Simulation summary

Compound	System	Theory	Remark	Result
α-cristobalite SiO2(101) with 4.9 F per nm²	Ta atom (bonded to 5 Cl, and to F of the surface) of intact adsorbed TaCl5, coverage 0.61 per nm²	r2SCAN ΔSCF on r2SCAN+rVV10 geometries	not checked against measurements; less sure for a transition metal in a compound	core-level Ta 4f7/2 binding-energy shift (relative to Ta bonded to 5 Cl in gaseous TaCl5) -0.53 eV; initial-state part of the Ta 4f7/2 shift (relative to Ta bonded to 5 Cl in gaseous TaCl5) 0.09 eV; final-state (screening) part of the Ta 4f7/2 shift (relative to Ta bonded to 5 Cl in gaseous TaCl5) -0.62 eV
silicon (100) surface in the 2×1 reconstruction with one fluorine atom bonded to each dimer atom	Ta atom (in C8H24N4Ta; bonded to 4 N, and to F of the surface) of reacted Ta(NMe2)5 (split into C8H24FN4Ta (with F from the slab, with no bond to the surface) and C2H6N (on Si)), surface coverage 0.85 nm⁻²	HSE06 ΔSCF on r2SCAN+rVV10 geometries	not checked against measurements; other products may be lower; less sure for a transition metal in a compound	core-level Ta 4f7/2 binding-energy shift (relative to Ta bonded to 5 N in gaseous Ta(NMe2)5) 0.96 eV
bare (0001)-oriented cobalt surface	Ta atom (in Cl4Ta; bonded to 4 Cl, and to 2 Co of the surface) of the adsorbed product of the step TaCl5 → TaCl4* + Cl*, surface coverage 1.19 nm⁻²	RPBE ΔSCF on r2SCAN+rVV10 geometries	not checked against measurements; the product may have lower forms; about the mean of a spin-split line; less sure for a transition metal in a compound	core-level Ta 4f7/2 binding-energy shift (relative to Ta bonded to 5 Cl in gaseous TaCl5, after adding the adsorbate-free surface's work function) -4.63 eV
bare θ-TaN(0001), ending in Ta	surface Ta atom (bonded to H and 3 N, and to S of the adsorbate; level with the adsorbate-free surface's top heavy atom) beside reacted EtSH (split into C2H5 (on Ta), S (on Ta) and H (on Ta)), coverage 1.12 per nm²	RPBE ΔSCF on r2SCAN+rVV10 geometries	its lab check passed, but had no case like this; the surface is metastable, as it has a lower form; other products may be lower	core-level Ta 4f7/2 binding-energy shift (relative to the substrate's own line) -0.55 eV